Simulation summary

- calcium palladium oxide (CaPd$_3$O$_4$) (Pm$\bar{3}$n), r2SCAN structure: r2SCAN + spin-orbit coupling (remark: it has a gap, or nearly one, in some functional, so may be no metal) ballistic conductance per unit area across the (001) plane 0.0552 ×10¹⁵ S/m², ballistic conductance per unit area across the (110) plane 0.0551 ×10¹⁵ S/m², ballistic conductance per unit area across the (111) plane 0.0557 ×10¹⁵ S/m²
- amorphous Si3N4 with 4.3 NH2 and 4.3 NH per nm², reaction [C5H7O2]* + TiCl4 → Cl* + [C5H7O2]TiCl3 at a full inhibitor layer of acetylacetone (enol) (bound by Hacac + NH2* → C5H7O2* + NH3; 3.4 per nm²), 1.16 nm² cell, gas at 10 Pa: transition-state theory on rev-vdW-DF2//r2SCAN+rVV10 (remark: not checked against measurements; a higher saddle may lie on the way; its edge-sharing tetrahedra may be unusually reactive; one patch of a glass that a learned potential made; the slab has a lower form; with estimated vibrations) Arrhenius activation energy of the surface reaction starting from the adsorbed state at 250 °C 3.46 eV, log10 k$_{fwd}$ (k$_{fwd}$ in s⁻¹, adsorbed reactant) at 250 °C -20.3, common logarithm of the rate coefficient for the reverse process (per second) at 250 °C -22.6, log10 of the reactive sticking probability at 250 °C -29.6
- gas-phase DEA reaction PH$_2$Br + e⁻ → PHBr⁻ + H: ωB97M-V//ωB97X-D3(BJ) (remark: not checked against measurements) thermodynamic energy threshold E$_{thr}$ at 0 K 1.69 eV
- Pca2₁ HfO$_2$ with 6.25% La on cation sites, compensated by vacancies on 1.56% of O sites, (111) film at -2% biaxial strain, one quasi-random Hf30La2O63 cell: r2SCAN (remark: not checked against measurements) tr(ε^S)/3 (static, relative) 21.9, clamped out-of-plane dielectric constant of the film (static) 24.2, orientationally averaged ε$_∞$ 4.68, ε$_{aa}$(0) at fixed strain, a being the long axis 19.7, b-axis static k value at fixed strain 22.8, ε$_{33}$^S (static, polar axis c) 23.3
- Si(111):H (1 H per topmost Si), ordered monolayer of the alkene C6H12 (Si-H* + R-CH=CH2 → Si-CH2CH2R*, R = butyl), 3.91 molecules per nm², 2 per cell: optB88-vdW on rev-vdW-DF2 geometries (remark: this kind of calculation missed its lab check; such changes were mostly too negative) coating-induced work function change Δφ from the vacuum level shift under flat-band conditions -0.73 eV
- monoclinic HfO$_2$($\bar{1}$11) hydroxylated to 2.3 bridged and 2.3 terminal OH groups/nm², Zr atom (in C6H18N3Zr; bonded to 3 N, and to 2 O of the surface) of reacted Zr(NMe2)4 (split into C6H18N3Zr (on Hf and O) and C2H7N (with H from the slab, with no bond to the surface)), coverage 0.76 per nm²: r2SCAN ΔSCF on r2SCAN+rVV10 geometries (remark: its lab check passed, but had no case like this; its calibration, in a metal, may not carry over; other products may be lower; less sure for a transition metal in a compound) Zr 3d5/2 binding energy (referenced to the vacuum level of the adsorbate-free surface, calibrated to one measured line) 185.76 eV
- *Al(CH$_3$)$_3$I → *Al(CH$_3$)$_3$ + *I over Mo(110): harmonic transition-state theory on rev-vdW-DF2 (remark: this method missed its lab check on barriers; an adsorbate has partly split; a pose with a barely broken bond is lower; further bonds break past the saddle) log10 of the forward rate coefficient in s⁻¹ at 200 °C 12.6, log10 of the forward rate coefficient in s⁻¹ at 300 °C 12.7, log10 of the forward rate coefficient in s⁻¹ at 400 °C 12.7
- Ni(dmap)2 adsorbed on Al/Ni-terminated NiAl(110), dmap: 1-dimethylamino-2-propoxide: rev-vdW-DF2 (remark: this method missed its lab check on binding energies) ΔG of adsorption at 200 °C and a pressure of 10 Pa, harmonic adsorbate model -0.65 eV, ΔG of adsorption at 300 °C and a pressure of 10 Pa, harmonic adsorbate model -0.38 eV, ΔG of adsorption at 400 °C and a pressure of 10 Pa, harmonic adsorbate model -0.11 eV